Computed values

According to HSE06 on r²SCAN geometries, the 24 Zn atoms in low-density non-crystalline InGaZnO$_{4}$ (mass density 4.75 g/cm³) (defect-free quenched configuration #5) (remark: such values missed their lab check; a learned potential made the glass) has a mean size of the quadrupole coupling C_Q of ⁶⁷Zn (over all) of 24.8 MHz and a mean size of the quadrupole coupling C_Q of ⁶⁷Zn (over the 23 bonded to 4 O) of 23.7 MHz.
At the HSE06 on r²SCAN geometries level, the 36 Zn atoms in amorphous 1:1:2 indium-gallium-zinc oxide (defect-free quenched configuration #6) (remark: such values missed their lab check; a learned potential made the glass) shows a mean size of the quadrupole coupling C_Q of ⁶⁷Zn (over all) of 22.1 MHz, a mean size of the quadrupole coupling C_Q of ⁶⁷Zn (over the 29 bonded to 4 O) of 22.7 MHz and a mean size of the quadrupole coupling C_Q of ⁶⁷Zn (over the 7 bonded to 5 O) of 19.8 MHz.
According to DFT-r2SCAN, amorphous 3:1:2 indium-gallium-zinc oxide (defectless) (remark: such values missed their lab check; a learned potential made the glass) has a mean size of the quadrupole coupling C_Q of ⁶⁷Zn (highest of 7 quenched samples) of 23.9 MHz, a scatter (1σ) of the mean size of the quadrupole coupling C_Q of ⁶⁷Zn (over 7 quenched samples) of 1.9 MHz, a mean size of the quadrupole coupling C_Q of ⁷¹Ga (mean over 7 quenched samples) of 15.4 MHz, a mean size of the quadrupole coupling C_Q of ⁷¹Ga (lowest of 7 quenched samples) of 12.5 MHz, a mean size of the quadrupole coupling C_Q of ⁷¹Ga (highest of 7 quenched samples) of 17.8 MHz and a scatter (1σ) of the mean size of the quadrupole coupling C_Q of ⁷¹Ga (over 7 quenched samples) of 1.9 MHz.